Simulation summary

Within DFT (PBE), ZnAgIn₂ in Fm3̄m (remark: without LO-TO splitting) is found to have a highest zone-center phonon frequency of 90 cm⁻¹.
TiWCN in P3 (at 5 GPa) was studied in DFT (PBE), where its lattice constant a equals 5.118 Å, its lattice constant c equals 5.681 Å, its density equals 9.963 g/cm³, its mean distance to the nearest neighbour equals 2.034 Å, its shortest distance from Ti to its first shell of neighbours equals 2.123 Å and its longest distance from Ti to its first shell of neighbours equals 2.154 Å.
Within HSE06@PBE, an atomically thin sheet of InSe (uniaxial strain ε_yy = -0.8%, y in-plane and ⊥ shortest lattice vector) is found to have an electron affinity of 4.31 eV.
Within DFT (PBE), AsMn2SbO6 in R3m (+3% biaxial strain in the (0001) plane, other dimensions held) is found to have a net magnetic moment of 0.80 μB per atom.
Within r2SCAN meta-GGA, BiSeBr in Pnma (in the unit cell of BiSeI) is found to have a hole mass (harmonic mean over directions) of 1.010 m_e.
Within DFT (PBEsol), SnSi₂ in P3m1 (-3.6% biaxial strain in (0001), no Poisson relaxation) is found to have a density of states within about 0.4 eV of the Fermi level of 0.208 states/eV per atom.
Within PBE+U, Bi₂Eu₂O₅ in P2₁/c is found to have a formation energy of -2.32 eV per atom.
ZrCoSb in F-43m (on the lattice of ZrCoBi) was studied in WC, where its net magnetic moment equals 0.00 μB per atom.